First-principles data

Compound	Space group	Functional	Remark	Formation enthalpy [eV atom⁻¹]
Ti2MnAu9	P4/mmm	LDA	doubtful: it includes the strain energy of another functional's geometry	-0.05
MoSn2S2Se4	P3m1	r2SCAN	doubtful: it includes the strain energy of another functional's geometry	-0.41
Sn4S6TeSe	Pm	PET-MAD-S 1.6 (machine-learned potential)	doubtful: it includes the strain energy of another functional's geometry	-0.32
Sc8SnPb3N2	Amm2	HSE06	doubtful: it includes the strain energy of another functional's geometry	-1.05